Computed values

With r2SCAN+D4, we obtain for LaAuSe2 (C2/m) (constrained to the LaAuS2 lattice) a mean electronic dielectric constant ε_∞ of 7.122 and a polarization-averaged long-wavelength refractive index of 2.669.